Calculated properties

Pd₆SiSb₂ (space group P6̄2m) | MACE-MPA-0 (machine-learned potential) | lowest ω_opt(Γ) (< 0 if imaginary): 74.62 cm-1
ordered Mg₀.₄Zn₀.₆S₀.₂Se₀.₈ (space group R3m), neutral magnesium monovacancy (site 2 of 2), 40-atom cell | r2SCAN+D3(BJ) (remark: doubtful: the moment doesn't fit the electron count, so bands are partly filled on this k-mesh) | net spin magnetisation per cell: 1.669 Bohr magnetons | highest spin magnetic moment among all atomic sites: 0.300 Bohr magnetons
CrNi₇ intermetallic (space group P6̄m2), gold substituting for nickel (site 3 of 3), 1 in 21 | HISS (remark: doubtful: the cells may be in different spin or electronic states, so their differences needn't come from the stated change) | net spin magnetisation per cell: 29.52 Bohr magnetons
La6P5S (space group C2/m), neutral La vacancy (site 2 of 2), 36-atom cell | r2SCAN | density of states within about 0.4 eV of the Fermi energy: 0.135 states/eV per atom
cesium lithium cadmium telluride (CsLiCdTe₂) (space group I4̄m2) | DD-r2SCANH | calculated widest gap in the density of states around E_F: 3.061 eV | calculated energy of the lowest unoccupied state relative to the highest occupied state: 3.061 eV
NaAlP₂Se₆, 2D sheet | TM | conduction band minimum below the vacuum level: 3.82 eV
In₂AlAsSb₂ (space group I4̄m2), (100) surface plane, 8.8 Å film | MS-B86bl (remark: doubtful: it includes the strain energy of another functional's geometry) | surface energy per unit area: 0.43 J/m2
rock-salt CrN (space group Fm-3m), (001) surface, 6.1 Å film | PBEsol (remark: not the ground state) | magnetic moment per atom: 0.86 Bohr magnetons per atom
MnIr₅Sn₆ intermetallic (space group P6̄2m), close pair | MS2 (remark: doubtful: it includes the strain energy of another functional's geometry) | pair interaction energy E_int (negative values indicate attraction): 0.308 eV
silver indium tin selenide (AgInSnSe₄) (space group Imma) | PET-OMAD-S (machine-learned potential) | bulk elastic modulus: 58 GPa
lithium copper oxide (Li₅CuO₄) (space group C2/m) | SevenNet-l3i5+D3(BJ) (machine-learned potential) | mean atomic volume: 9.3 Å³/atom
PbS₂ (lead(IV) sulfide) (space group Pnnm), (010) surface plane, 10.5 Å film | HISS | calculated direct gap E_g,dir: 1.703 eV